GaN (gallium nitride), Ir in an interstitial position (Ir_i), charge 0, spin 1/2, about Cs symmetry, nucleus: Ga with 4 N at 1.91 to 1.96 Å, 4.28 Å from the atom with the most spin by r²SCAN on HSE06 geometries (remark: the isotropic part lacks core polarization; in a test radical the isotropic part was over 25% off the all-electron value) → ⁶⁹Ga isotropic hyperfine coupling -8.44 MHz, Ga-69 dipolar hyperfine constant A_dip (A∥ = A_iso + 2A_dip) -0.38 MHz